HfZrW2Mo2 (space group Imm2), +0.75% biaxial strain in the (001) plane by PBEsol → volume 18.0 Å³/atom